Computed values

Ca<sub>3</sub>Rh<sub>8</sub>In in #160, Pt<sub>Rh</sub> (site 2 of 4), substitution level 1/32 by r2SCAN+SOC (remark: doubtful: it includes the strain energy of another functional's geometry) => substitution energy -1.01 eV
InGa<sub>5</sub>Te<sub>3</sub>Se<sub>3</sub>, atomically thin sheet by r2SCAN meta-GGA (remark: doubtful) => electron affinity 3.52 eV
VCr<sub>2</sub>Pt<sub>8</sub> in #71 by r2SCAN+rVV10 (remark: doubtful: it includes the strain energy of another functional's geometry) => formation energy -0.31 eV per atom
scandium niobate (ScNbO<sub>4</sub>) in #30 by BEEF-vdW => onset of strong absorption (10 per μm) 3.755 eV, reflectance at 589 nm 18.45 %, refractive index at 589 nm 2.506, extinction coefficient at 589 nm 0.000, refractive index at 193 nm 1.740, extinction coefficient at 193 nm 1.482
Cs3MnF7 in P4/mbm, Sr substituting for Cs (10-fold site), 1 in 12 by PBEsol+U => net spin moment of the cell 13 μB, largest spin moment on one atom 3.377 μB
Ti<sub>5</sub>Co<sub>6</sub>Zn in #71 by DFT (PBEsol) (remark: without LO-TO splitting) => highest zone-center phonon frequency 327 cm⁻¹
CaMgGe<sub>4</sub>O<sub>10</sub> in #26 by r2SCAN+rVV10 (remark: doubtful: it includes the strain energy of another functional's geometry) => energy of mixing from CaGe2O5 and MgGe2O5 in the Pbam structure 8.570 meV/atom
Na<sub>2</sub>LiMoO<sub>3</sub>F<sub>3</sub> in #146 by DFT-LDA (remark: doubtful: the cell and its end members may not have kept one structure) => energy of mixing from Na3MoO3F3 and Li3MoO3F3 in the R3 structure 8.773 meV/atom
(0001)-oriented Sc<sub>3</sub>S<sub>2</sub> surface in #167, 11.7 Å thin film by HSE06 hybrid DFT (remark: doubtful: it includes the strain energy of another functional's geometry) => surface energy 1.23 J/m²
AlHfNbO<sub>6</sub> in #102 by MACE-MPA-0 (machine-learned potential) => shear modulus (Hill average) 100.9 GPa, Young's modulus (Hill average) 258.8 GPa, elastic constant C11 255.0 GPa, elastic constant C12 162.9 GPa, elastic constant C13 135.0 GPa, elastic constant C33 433.9 GPa
(10-10)-oriented Mn<sub>2</sub>Co<sub>3</sub>Ge surface in #164, 6.9 Å thin film by r2SCAN meta-GGA (remark: doubtful: it includes the strain energy of another functional's geometry) => surface energy 2.52 J/m²
MoCo2Ni in I4/mmm, neutral Mo-on-Ni antisite, 32-atom cell, from the pure elements by DFT (PBEsol) (remark: doubtful: the cells may differ in a second way, such as a distortion that only some of them made, so their differences needn't come from the stated change) => formation energy 0.60 eV
InBi<sub>2</sub>Te<sub>4</sub> in #166, atomically thin sheet, 2-layer slab by r2SCAN+D4 => cleavage energy 0.27 J/m²
(010)-oriented GaAl<sub>2</sub>PSb<sub>2</sub> surface in #8, 8.4 Å thin film by HSE06 hybrid DFT => surface energy 0.63 J/m²
(100)-oriented Tb<sub>2</sub>BiO<sub>2</sub> surface in #139, 7.7 Å thin film by DFT (PBEsol) => net magnetic moment 2.39 μB per atom
ordered Mg<sub>0.5</sub>Hg<sub>0.5</sub>Se<sub>0.125</sub>S<sub>0.125</sub>Te<sub>0.75</sub> in #8 by optB88-vdW (remark: doubtful: it includes the strain energy of another functional's geometry) => energy of mixing from Mg2Hg2STe3 and Mg2Hg2SeTe3 in the P3m1 structure -0.498 meV/atom
BaSr2Sc2O6 in I4/mmm, (101) surface, 8.0 Å film by r2SCAN+D3(BJ)-ATM => surface energy 0.87 J/m²
(100)-oriented Ti<sub>4</sub>N<sub>3</sub> surface in #139, 6.3 Å thin film by HSE06 hybrid DFT => calculated band gap 0.00 eV
(10-11)-oriented TaCo<sub>6</sub>Si<sub>6</sub> surface in #191, 7.3 Å thin film by r2SCAN+rVV10 => surface energy 2.54 J/m²
(110)-oriented BaIrP surface in #64, 9.1 Å thin film by r2SCAN meta-GGA => mean distance to the nearest neighbour 2.553 Å, distance between the film's outermost nuclei 7.170 Å, shortest distance between two atoms 2.177 Å
monoclinic copper germanium sulfide in #9 by r2SCAN meta-GGA => density 4.481 g/cm³, mean distance to the nearest neighbour 2.247 Å, lattice constant a 6.423 Å, lattice constant b 11.21 Å, lattice constant c 6.444 Å, β of the conventional cell 109.0 ° [expt.: density = 4.413 g/cm³ (monoclinic, calculated from X-ray cell), a = 5.3 Å (on the paper's own axes)]
ordered W<sub>0.25</sub>Mo<sub>0.75</sub>Se<sub>0.75</sub>Te<sub>1.25</sub> in #1, S<sub>Te</sub> (site 2 of 5), substitution level 1/10 by HSE06 hybrid DFT (remark: doubtful: it includes the strain energy of another functional's geometry) => substitution energy -0.95 eV
ordered Hf<sub>0.6</sub>Ti<sub>0.4</sub>C in #12, Ag<sub>Ti</sub>, substitution level 1/6 by DFT (PBEsol) => substitution energy 6.97 eV
(100)-oriented Y<sub>2</sub>RhAl<sub>4</sub>Ge<sub>2</sub> surface in #139, 8.3 Å thin film by DFT (PBEsol) => density of states within about 0.2 eV of the Fermi level 0.525 states/eV per atom